Simulation summary

| compound | space group | functional | refractive index in r2SCAN | birefringence in r2SCAN |
|---|---|---|---|---|
| CdAsP | I2$_{1}$2$_{1}$2$_{1}$ | r2SCAN, on the structure from HSE06, of the electrons alone, at long wavelengths | 3.310 | 0.419 |